DFT results

Compound & System & Functional & Remark & Result \\
\hline
formation of the CBr$_2$⁺/O⁻ ion pair in electron collisions with free COBr$_2$ molecules & - & CCSD(T)//ωB97X-D3(BJ) & not checked against measurements & thermodynamic threshold (T = 0 K) 14.62 eV \\
non-crystalline In–Ga–Zn oxide with [In]:[Ga]:[Zn] = 1:3:2 & O atom (bonded to 1 In, 1 Ga and 1 Zn; 2.78 Å from the defect) at an O vacancy (charge 0; the missing O was bonded to 1 Ga and 3 Zn; nearest metals Zn at 1.4 Å, Ga at 1.6 Å, Zn at 2.0 Å, Zn at 2.0 Å and Ga at 3.1 Å) & DFT-r2SCAN & not checked against measurements; a learned potential made the glass; with the core hole its sign may differ & initial-state ΔBE(O 1s) vs. the O mean in the defect-free film -0.77 eV; O 1s BE shift (initial state only, same atom, defective minus pristine) -0.14 eV \\
clean, 2×1-reconstructed (001) face of silicon & band of the Ge-H stretch of GeH bonded to Ge and two Si (one mode per cell) at the reacting site after the step SiH2Cl2(g) → SiHCl2* + H* (at the two atoms of one dimer (bare Ge and bare Ge)), 2.4 nm² cell & r2SCAN+rVV10 & the product may have lower forms & mean bond distance of the stretching bonds 1.537 Å; interatomic force constant along the bond axis, from the Cartesian Hessian 15.3 eV/Å² \\
a-ZrO$_2$ & reaction Zr-O + H2O → Zr-OH + H-O of one molecule with one Zr-O bond, at one 2.02 Å bond picked as typical, with the attacked Zr bonded to 7 O, and the leaving O to 3 Zr at angles of 107° and 145° to the bond & r2SCAN+rVV10 & this method missed its lab check on reaction energies; a learned potential made the glass; other bonds change too; the search is unsure in glasses with a metal; the attacked bond doesn't fully break & change in Gibbs free energy on reaction at 1 bar per gaseous species and 25 °C 0.97 eV; change in Gibbs free energy on reaction at 1 bar per gaseous species and 400 °C 1.64 eV; change in Gibbs free energy on reaction at 1 bar per gaseous species and 900 °C 2.49 eV \\